With r2SCAN+rVV10 with the gap of HSE06, with independent particles, we obtain for CuN3 in I41/amd a largest principal value of the long-wavelength refractive index n∞ of 3.24 and an E0 (Wemple-DiDomenico model) of 4.5 eV.

Calculations on LiSr2La3Al2Ta2O15 in R-3c with r2SCAN with the gap of HSE06, with independent particles yield a largest principal value of the long-wavelength refractive index n∞ of 2.03 and an E0 (Wemple-DiDomenico model) of 10.0 eV.

Calculations on B3 BeS with r2SCAN+rVV10 with the gap of HSE06, with independent particles yield a largest principal value of the long-wavelength refractive index n∞ of 2.22 and an E0 (Wemple-DiDomenico model) of 8.8 eV.

With r2SCAN with the gap of HSE06, with independent particles, we obtain for MgZnP2S6 in P-31c a largest principal value of the long-wavelength refractive index n∞ of 2.53 and an E0 (Wemple-DiDomenico model) of 6.7 eV.

Calculations on NaScTi2O6 in C2/c with r2SCAN with the gap of HSE06, with independent particles yield a largest principal value of the long-wavelength refractive index n∞ of 1.95 and an E0 (Wemple-DiDomenico model) of 8.8 eV.

Calculations on BaB4O7 in R32 with r2SCAN with the gap of HSE06, with independent particles yield a largest principal value of the long-wavelength refractive index n∞ of 1.63 and an E0 (Wemple-DiDomenico model) of 13.7 eV.

With r2SCAN with the gap of HSE06, with independent particles, we obtain for Zn2Be3Si5N10 in Pc a largest principal value of the long-wavelength refractive index n∞ of 2.07 and an E0 (Wemple-DiDomenico model) of 10.8 eV.

Calculations on ThTeS in R3m with r2SCAN with the gap of HSE06, with independent particles yield a largest principal value of the long-wavelength refractive index n∞ of 2.89 and an E0 (Wemple-DiDomenico model) of 4.7 eV.

With r2SCAN with the gap of HSE06, with independent particles, we obtain for TaBO4 in I41/a a largest principal value of the long-wavelength refractive index n∞ of 2.23 and an E0 (Wemple-DiDomenico model) of 9.1 eV.

With r2SCAN with the gap of HSE06, with independent particles, we obtain for BeSn(BO3)2 in R-3 a largest principal value of the long-wavelength refractive index n∞ of 1.84 and an E0 (Wemple-DiDomenico model) of 12.3 eV.

Calculations on Li2CaTiO4 in I-42m (gap: own) with r2SCAN, with independent particles yield a largest principal value of the long-wavelength refractive index n∞ of 1.95 and an E0 (Wemple-DiDomenico model) of 8.4 eV.

Calculations on LuScAl2O6 in Pmc21 (gap: G0W0) with r2SCAN with the gap of G₀W₀@r2SCAN, with independent particles yield a largest principal value of the long-wavelength refractive index n∞ of 1.87 and an E0 (Wemple-DiDomenico model) of 13.1 eV.

With r2SCAN with the gap of HSE06, with independent particles, we obtain for BaCaTiO4 in P21/c a largest principal value of the long-wavelength refractive index n∞ of 1.89 and an E0 (Wemple-DiDomenico model) of 9.7 eV.

With r2SCAN with the gap of HSE06, with independent particles, we obtain for garnet-type Li3Lu3Te2O12 a largest principal value of the long-wavelength refractive index n∞ of 1.88 and an E0 (Wemple-DiDomenico model) of 11.2 eV.

Calculations on stishovite (SiO2) in P42/mnm with r2SCAN with the gap of HSE06, with independent particles yield a largest principal value of the long-wavelength refractive index n∞ of 1.79 and an E0 (Wemple-DiDomenico model) of 16.2 eV.

Calculations on Ca3Hf2Ge2Mo3O20 in C2/c with r2SCAN with the gap of HSE06, with independent particles yield a largest principal value of the long-wavelength refractive index n∞ of 2.06 and an E0 (Wemple-DiDomenico model) of 9.3 eV.

With r2SCAN with the gap of HSE06, with independent particles, we obtain for 1T-HfS2 a largest principal value of the long-wavelength refractive index n∞ of 2.94 and an E0 (Wemple-DiDomenico model) of 4.6 eV.